Calculated properties

1. silicon-I, Ge interstitial defect (Ge<sub>i</sub>), charge state +1, total spin 1/2, approximate point group C3v: DD-PBE0 on HSE06 geometries (remark: this charge is never the stable one; probably depends on the cell's size) sum of Ge atomic spin populations 0.15 electrons, sum of Si atomic spin populations 0.85 electrons
2. amorphous InGaZnO_x (In/Ga/Zn molar ratio 2/1/1), In atom (neighbours O at 2.09, 2.16, 2.17, 2.24 and 2.33 Å; H at 1.88 Å; nearest metal Ga at 3.07 Å; 1.88 Å from the defect) at interstitial H (charge -1; as H on metal; nearest metals In at 1.9 Å, In at 1.9 Å, In at 2.9 Å, Zn at 3.3 Å and Ga at 3.4 Å): LAK on r2SCAN geometries (remark: such values missed their lab check, which had only other elements; a learned potential made the glass; usually not the lowest form at this charge) ¹¹⁵In nuclear quadrupole coupling constant (C_Q) -149 MHz, asymmetry parameter of the nuclear quadrupole interaction 0.12
3. SiF<sub>3</sub>N(CH<sub>3</sub>)<sub>2</sub>* on Si-terminated IrSi(011) (setting with b < a < c): detailed balance with unit sticking on r2SCAN+rVV10//rev-vdW-DF2 (remark: the same calculation in rev-vdW-DF2 missed its lab check on binding energies) log10 k<sub>des</sub>(200 °C) in s⁻¹ 5.6, log10 k<sub>des</sub>(300 °C) in s⁻¹ 7.7, log10 k<sub>des</sub>(400 °C) in s⁻¹ 9.2
4. the gas-phase dissociation MoH2 → MoH + H: CCSD(T)//ωB97X-D3(BJ) (remark: not checked against measurements) bond dissociation energy (BDE) at 0 K 2.38 eV